{"formula": "Ni₂Si", "sg": "Pnma", "case": "zinc diffusion via vacancies, substitutional on the Ni site, paired with a Ni vacancy, b < a < c setting", "xc": "PBEsol on r2SCAN geometries", "remark": "the same calculation in r2SCAN missed its lab check", "activation energy of diffusion at a fixed vacancy concentration [eV]": 1.13}
{"formula": "SiTi", "sg": "Pnma", "case": "cadmium diffusion via vacancies, on the Si site, paired with a V_Si, axes b < c < a", "xc": "RPBE on r2SCAN geometries", "remark": "the same calculation in r2SCAN missed its lab check; an upper bound", "activation energy of diffusion at a fixed vacancy concentration [eV]": 2.78}
{"formula": "CW", "sg": "P6̄m2", "case": "chromium diffusion via vacancies, occupying the W lattice site, associated with a missing W atom", "xc": "optB86b-vdW on r2SCAN geometries", "remark": "the same calculation in r2SCAN missed its lab check", "activation energy of diffusion at a fixed vacancy concentration [eV]": 3.76}
{"formula": "B₂Ti", "sg": "P6/mmm", "case": "tin diffusion via vacancies, occupying the Ti lattice site, associated with a missing Ti atom", "xc": "r²SCAN", "remark": "this method missed its lab check; may not be converged with the cell's size; an upper bound", "activation energy of diffusion at a fixed vacancy concentration [eV]": 5.19}
{"formula": "Al₃Ru₂", "sg": "I4/mmm", "case": "silver diffusion via vacancies, occupying the Al lattice site, associated with a missing Al atom", "xc": "optB86b-vdW on r2SCAN geometries", "remark": "the same calculation in r2SCAN missed its lab check; an upper bound", "activation energy of diffusion at a fixed vacancy concentration [eV]": 0.79}
{"formula": "NTa₂", "sg": "P3̄1m", "case": "iridium diffusion via vacancies, occupying the Ta lattice site, associated with a missing Ta atom", "xc": "optB86b-vdW on r2SCAN geometries", "remark": "the same calculation in r2SCAN missed its lab check", "activation energy of diffusion at a fixed vacancy concentration [eV]": 2.72}
{"formula": "Al₃Sc", "sg": "Pm3̄m", "case": "osmium diffusion via vacancies, occupying the Al lattice site, associated with a missing Al atom", "xc": "optB86b-vdW on r2SCAN geometries", "remark": "the same calculation in r2SCAN missed its lab check", "activation energy of diffusion at a fixed vacancy concentration [eV]": 2.20}
{"formula": "RuTi", "sg": "Pm3̄m", "case": "magnesium diffusion via vacancies, occupying the Ti lattice site, associated with a missing Ti atom", "xc": "RPBE on r2SCAN geometries", "remark": "the same calculation in r2SCAN missed its lab check; may not be converged with the cell's size; an upper bound", "activation energy of diffusion at a fixed vacancy concentration [eV]": 2.70}